Q: What does r2SCAN give for an O atom (bonded to 3 In and 1 Zn; 3.60 Å from the defect) at an O vacancy holding one H (charge -1; as H on metal; the missing O was bonded to 4 In; nearest metals In at 1.9 Å, In at 2.1 Å, In at 2.3 Å, In at 2.6 Å and Zn at 3.1 Å) in a-In-Zn-O (cation ratio In:Zn = 1:1) (remark: such values missed their lab check; a learned potential made the glass; it may ionize in a larger cell; metals trap two of the electrons, and in HSE06 such forms are almost never as stable as charge +1)?
A: The quadrupole coupling C_Q of ¹⁷O is 2.45 MHz and the field-gradient asymmetry η is 0.49.

Q: What does r2SCAN give for an O atom (bonded to 3 Zn at 1.82 to 1.92 Å) in amorphous In-Ga-Zn-O (In:Ga:Zn = 2:2:1) (defect-free quenched configuration #8) (remark: such values missed their lab check; a learned potential made the glass)?
A: The quadrupole coupling C_Q of ¹⁷O is 5.10 MHz and the field-gradient asymmetry η is 0.16.

Task: estimate the r2SCAN result for an O atom (bonded to 2 In and 2 Zn; 3.31 Å from the defect) at an O vacancy (charge +2; the missing O was bonded to 2 In and 1 Zn; nearest metals In at 2.1 Å, In at 2.4 Å, Zn at 2.7 Å, Ga at 3.1 Å and Zn at 3.4 Å) in amorphous In-Ga-Zn-O (In:Ga:Zn = 2:1:2) (remark: such values missed their lab check; a learned potential made the glass).
Answer: quadrupole coupling C_Q of ¹⁷O -4.53 MHz and field-gradient asymmetry η 0.29

Q: What does r2SCAN give for an O atom (bonded to 2 Ga and 1 Zn; 3.00 Å from the defect) at interstitial H (charge -1; as H on metal; nearest metals In at 1.8 Å, Ga at 2.7 Å, Ga at 2.7 Å, Zn at 2.8 Å and Zn at 2.9 Å) in amorphous In-Ga-Zn-O (In:Ga:Zn = 1:3:2) (remark: such values missed their lab check; a learned potential made the glass; usually not the lowest form at this charge)?
A: The quadrupole coupling C_Q of ¹⁷O is 4.47 MHz and the field-gradient asymmetry η is 0.74.

Q: What does LAK on r2SCAN geometries give for an O atom (bonded to 3 In and 1 Zn; 3.24 Å from the defect) at interstitial H (charge -1; as a hydroxyl; nearest metals Ga at 2.4 Å, In at 2.5 Å, In at 2.6 Å, Zn at 2.7 Å and In at 3.0 Å) in amorphous In-Ga-Zn-O (In:Ga:Zn = 2:1:1) (remark: such values missed their lab check; a learned potential made the glass; it may ionize in a larger cell; metals trap two of the electrons, and in HSE06 such forms are almost never as stable as charge +1)?
A: The quadrupole coupling C_Q of ¹⁷O is 1.93 MHz.

Q: What does r2SCAN with semicore states give for an O atom (bonded to 4 In at 2.02 to 2.36 Å) in am-In2O3 (defect-free quenched configuration #4) (remark: such values missed their lab check; a learned potential made the glass)?
A: The quadrupole coupling C_Q of ¹⁷O is 1.86 MHz.

Q: What does LAK on r2SCAN geometries give for an O atom (bonded to 1 Ga and 2 Zn; to 4 Zn without the defect; 2.65 Å from the defect) at an O vacancy holding two H (charge 0; as two H on metals; the missing O was bonded to 2 Ga and 1 Zn; nearest metals Ga at 1.7 Å, Zn at 1.9 Å, Ga at 2.9 Å, Zn at 3.4 Å and Zn at 3.6 Å) in a-Ga-Zn-O (cation ratio Ga:Zn = 1:5) (remark: such values missed their lab check; a learned potential made the glass; includes a lasting rearrangement of the glass)?
A: The quadrupole coupling C_Q of ¹⁷O is 4.11 MHz.

Task: estimate the LAK on r2SCAN geometries result for an O atom (bonded to 2 In, 1 Ga and 1 Zn; 3.08 Å from the defect) at an O vacancy (charge 0; the missing O was bonded to 1 Ga and 2 Zn; nearest metals Ga at 1.6 Å, Zn at 1.7 Å, Zn at 1.7 Å, Zn at 3.0 Å and Zn at 3.2 Å) in amorphous In-Ga-Zn oxide (In:Ga:Zn = 5:1:3) (remark: such values missed their lab check; a learned potential made the glass).
Answer: quadrupole coupling C_Q of ¹⁷O 1.78 MHz

Q: What does LAK on r2SCAN geometries give for an O atom (bonded to 1 In and 3 Zn; 3.23 Å from the defect) at an O vacancy (charge 0; the missing O was bonded to 1 In and 3 Zn; nearest metals In at 1.3 Å, Zn at 1.7 Å, Zn at 2.4 Å, Zn at 2.6 Å and Zn at 3.5 Å) in amorphous In-Zn oxide (In:Zn = 1:2) (remark: such values missed their lab check; a learned potential made the glass)?
A: The quadrupole coupling C_Q of ¹⁷O is -2.88 MHz.

Q: What does LAK on r2SCAN geometries give for an O atom (bonded to 4 In at 2.11 to 2.32 Å) in a-In-Ga-O (cation ratio In:Ga = 3:1) (defect-free quenched configuration #4) (remark: such values missed their lab check; a learned potential made the glass)?
A: The quadrupole coupling C_Q of ¹⁷O is -1.49 MHz.

Q: What does LAK on r2SCAN geometries give for an O atom (bonded to 1 Ga and 2 Zn; to 1 Ga and 3 Zn without the defect; 3.08 Å from the defect) at an O vacancy (charge +2; the missing O was bonded to 2 Ga and 2 Zn; nearest metals Ga at 2.1 Å, Zn at 2.4 Å, Zn at 2.8 Å, Ga at 3.0 Å and Zn at 3.4 Å) in a-Ga-Zn-O (cation ratio Ga:Zn = 1:2) (remark: such values missed their lab check; a learned potential made the glass; includes a lasting rearrangement of the glass)?
A: The quadrupole coupling C_Q of ¹⁷O is 2.78 MHz.

Q: What does r2SCAN give for an O atom (bonded to 1 In and 2 Ga; to 1 In, 2 Ga and 1 Zn without the defect; 3.45 Å from the defect) at interstitial H (charge -1; as a hydroxyl; nearest metals Ga at 2.4 Å, In at 2.4 Å, Ga at 2.6 Å, Ga at 2.7 Å and Ga at 3.3 Å) in amorphous In-Ga-Zn-O (In:Ga:Zn = 1:4:1) (remark: such values missed their lab check; a learned potential made the glass; metals trap two of the electrons, and in HSE06 such forms are almost never as stable as charge +1; includes a lasting rearrangement of the glass)?
A: The quadrupole coupling C_Q of ¹⁷O is 5.58 MHz and the field-gradient asymmetry η is 0.08.